DFT results

Task: estimate the RPBE on rescaled r2SCAN geometries result for a freestanding 0.45-nm-thick (112)-oriented thin film of niobium monoarsenide [#109] (4-atomic-layer slab, asymmetrically terminated, topmost layer Nb).
Answer: N(E$_F$) (with broadening, E$_F$ within the gap) 0.0654 states/(eV atom)

Q: What does r2SCAN+rVV10 give for a short-circuited capacitor of (100)-oriented tetragonal Hf$_{0.5}$Zr$_{0.5}$O$_2$ (space group P42/nmc) with (110)-oriented tungsten electrodes (8 cation planes thick, ordered alloy, clamped to the polar phase's lattice, pseudocubic indices, fourfold axis in the plane along the polar phase's long axis, bcc W strained to fit the film, abrupt single-domain model) (remark: not checked against measurements)?
A: The principal strain ε$_{min}$ of the electrode constrained to the film lattice (negative if compressive) is 0.3 % and the highest eigenvalue of the in-plane strain tensor of the electrode matched to the film (tension positive) is 2.1 %.

Task: estimate the ωB97M-V//r2SCAN+rVV10 result for the reaction O-[C3H9Si]* + HfCl4 → O-HfCl3* + [C3H9Si]Cl at a full inhibitor layer of (dimethylamino)trimethylsilane (bound by SiMe3(NMe2) + H* → SiC3H9* + C2H7N; 2.7 per nm²) on model native oxide of Mo: a-MoO$_3$, 4.1 OH nm⁻² (1.46 nm² periodic slab model) (remark: not checked against measurements; one patch of a glass that a learned potential made).
Answer: adsorbed-product state energy with respect to the isolated reactants 0.41 eV and energy of the separated products relative to the separated reactants 0.19 eV

Task: estimate the PBEsol on r2SCAN+rVV10 geometries result for rutile-structured TiO$_2$ with Ti-site Si substitution (3 in 8 f.u.) (one quasi-random cell, stress-free, space group P-1, the ideal rutile cell's axes a ≤ b) (remark: not checked against measurements; functionals give different space groups).
Answer: average titanium Born charge along a 5.45 e, mean Born charge of titanium in the b direction 5.41 e, mean Z*$_{cc}$(Ti) 6.60 e, average silicon Born charge along a 4.22 e, mean Born charge of silicon in the b direction 4.17 e and mean Z*$_{cc}$(Si) 4.98 e

Q: What does CCSD(T)//ωB97X-D3(BJ) give for the Fe(CO)$_2$⁻ + CO⁺ ion-pair channel of gas-phase Fe(CO)$_3$ under electron impact (remark: not checked against measurements; spin-contaminated; a ground state's spin is unsure)?
A: The thermodynamic energy threshold E$_{thr}$ at 0 K is 14.52 eV.

Q: What does r2SCAN give for Ti at the Σ19 (116)[1$\bar{1}$0] symmetric tilt grain boundary in bcc Mo (1 solute atom per 0.61 nm²) (remark: only its sign was checked against measurements)?
A: The effect of solute on work of separation, per solute atom, Rice-Wang (positive = cohesion-enhancing, negative = embrittling), ground-state solute site on either fracture surface is -0.11 eV and the change in work of separation per unit area (solute at its most stable site on either fracture surface) is -0.03 J/m².

Task: estimate the r2SCAN ΔSCF on r2SCAN+rVV10 geometries result for a C atom (bonded to 3 H and C; one of 3 alike) of intact adsorbed GaEt3 on amorphous Al2O3 with 7.2 OH per nm² (coverage 0.90 per nm²) (remark: its lab check passed, but had no case like this; one small patch, and a learned potential made the glass; the surface is metastable, as it has a lower form).
Answer: C 1s BE (vs. E$_{vac}$ of the adsorbate-free surface, one-point calibration to experiment) 289.23 eV

Task: estimate the ωB97M-V without VV10//ωB97X-D3(BJ) result for gaseous ZrCl3(NH2) (name: amidotrichlorozirconium).
Answer: electric dipole moment 2.77 D

Q: What does HSE06 on r2SCAN geometries give for an O atom (bonded to 1 In, 1 Ga and 1 Zn; to 1 In, 1 Ga and 2 Zn without the defect; 3.78 Å from the defect) at interstitial H (charge +1; as a hydroxyl; nearest metals Zn at 2.4 Å, Zn at 2.5 Å, In at 2.7 Å, Ga at 2.7 Å and Zn at 2.8 Å) in InGaZnO$_4$ quenched into the amorphous state at 3 K ps⁻¹ (remark: such values missed their lab check; a learned potential made the glass; includes a lasting rearrangement of the glass)?
A: The C_Q(¹⁷O) is 4.07 MHz.

Q: What does PBEsol ΔSCF on HSE06 geometries give for an O atom (bonded to 2 Si at 1.60 to 1.68 Å with an angle of 154°; 2.5 Å from the defect's centre; 0.3 Å into the amorphous SiO2 from the interface) at a regular Si-Si bond with added F (charge -1; 1.2 Å into the Si from the interface) in a stack of SiO$_2$/Si(001) system with nitrogen incorporation (remark: atoms' shifts narrowly missed their lab check; one small model of the interface; atoms move off their sites)?
A: The O 1s BE shift (reference: mean peak position inside the amorphous SiO$_2$, defect absent) is -1.45 eV, the O 1s initial-state shift with respect to the average binding energy in the interior of the amorphous SiO$_2$ without the defect is -0.44 eV and the ΔBE(O 1s), final-state component, w.r.t. avg. BE inside defect-free a-SiO$_2$ is -1.01 eV.

Q: What does r2SCAN+rVV10 give for La on Mo's site in 2H-MoS2 [P63/mmc] (remark: the spin is unsure)?
A: The no. of unpaired e⁻ (charge 0) is 1, the no. of unpaired e⁻ (charge -2) is 1, the no. of unpaired e⁻ (charge -3) is 0.0, the μ_La in the PAW sphere at defect charge state q = 0 is 0.04 Bohr magnetons and the μ_La in the PAW sphere at defect charge state q = -2 is 0.06 Bohr magnetons.

Q: What does CCSD(T)//ωB97X-D3(BJ) give for the gas-phase dissociative ionization e⁻ + ReO(NMe2) → ReO⁺ + NMe2 + 2 e⁻ (remark: not checked against measurements; some of this molecule's thresholds have a large triples correction; a ground state's spin is unsure)?
A: The thermodynamic energy threshold E$_{thr}$ at 0 K is 12.38 eV.